atomic O on the Si-terminated NbSi2(10-12) surface, 1.0 O atoms/nm², most stable site by rev-vdW-DF2 => vibrational frequency of O in the fixed host (lowest of three modes) 301 cm⁻¹, vibrational frequency of O in the fixed host (middle of three modes) 355 cm⁻¹, vibrational frequency of O in the fixed host (highest of three modes) 547 cm⁻¹
saddle-point configuration for an inward O hop at the Ta(110) surface, 1.6 O atoms/nm², between its most stable site on the surface and that up to 2.15 Å deep by rev-vdW-DF2 => vibrational frequency of O in the fixed host (lower of two modes across the path) 397 cm⁻¹, vibrational frequency of O in the fixed host (higher of two modes across the path) 551 cm⁻¹
surface-bound atomic oxygen on tungsten (110), 1.8 O atoms/nm², most stable site by rev-vdW-DF2 => vibrational frequency of O in the fixed host (lowest of three modes) 334 cm⁻¹, vibrational frequency of O in the fixed host (middle of three modes) 360 cm⁻¹, vibrational frequency of O in the fixed host (highest of three modes) 513 cm⁻¹
the transition state for diffusion of O into the Al-terminated θ-CuAl2(001) surface, the most weakly bound atom of an adsorbed layer of 9.6 O atoms/nm² (7 per cell), with the others left on the surface, between its most stable site up to 2.15 Å deep and that 2.15 to 5 Å deep by rev-vdW-DF2 (remark: the layer reconstructs the surface, and other reconstructions may be lower; a whole plane shifted sideways, so it may depend on the slab's size) => vibrational frequency of O in the fixed host (lower of two modes across the path) 380 cm⁻¹, vibrational frequency of O in the fixed host (higher of two modes across the path) 523 cm⁻¹
atomic O on the Si-terminated C54-TiSi2(111) surface, axes a < b < c, 1.5 O atoms/nm², most stable site by rev-vdW-DF2 (remark: the clean surface is partly reconstructed) => vibrational frequency of O in the fixed host (lowest of three modes) 164 cm⁻¹, vibrational frequency of O in the fixed host (middle of three modes) 442 cm⁻¹, vibrational frequency of O in the fixed host (highest of three modes) 667 cm⁻¹
the transition state for diffusion of O into the Ru/Si-terminated CsCl-type RuSi(110) surface, 1.4 O atoms/nm², between its most stable site up to 2.15 Å deep and that 2.15 to 4.3 Å deep by rev-vdW-DF2 => vibrational frequency of O in the fixed host (lower of two modes across the path) 466 cm⁻¹, vibrational frequency of O in the fixed host (higher of two modes across the path) 619 cm⁻¹
added oxygen atom in amorphous Ta36Si14N50, in one cell, at the highest saddle of the easiest endless path, with nearby atoms Si 1.67, Ta 2.02, Ta 2.08 Å away by DFT (r2SCAN) (remark: a learned potential made the glass; no mode is imaginary here, as the unstable one also moves the host) => vibrational frequency of O in the fixed host (lowest of three modes) 233 cm⁻¹, vibrational frequency of O in the fixed host (middle of three modes) 621 cm⁻¹, vibrational frequency of O in the fixed host (highest of three modes) 705 cm⁻¹